First-principles data

* monoclinic Ga3AsPN [P21]: r2SCAN+rVV10 (remark: doubtful: it includes the strain energy of another functional's geometry) energy of mixing from Ga3P2N and Ga3As2N in the Cmc21 structure 2.442 meV/atom
* triclinic Ga6AsP3N2 [P1]: PET-OMat-S (machine-learned potential) energy of mixing from Ga3P2N and Ga3As2N in the Cmc21 structure 3.133 meV/atom